DFT results

Formula & Space group & Method & ΔH$_{mix}$ relative to Ti$_5$Pd$_3$Si$_8$ (Pm) and Ti$_5$Ni$_3$Si$_8$ (Pm) [meV/atom] \\
\hline
Pd$_2$NiTi$_5$Si$_8$ & Pm, No. 6 & GGA-PBEsol & 10.47 \\